DFT results

We ran r2SCAN+rVV10 on the reaction GaMe3 → GaMe2* + Me* (dissociative adsorption) on bare Si(100), with buckled dimers (p(2×2)) (lateral cell size 1.18 nm²) and found that its zero-point correction to the adsorption energy before reaction is 0.01 eV and its zero-point correction to the reaction energy (from the separated reactants to the product) is 0.08 eV.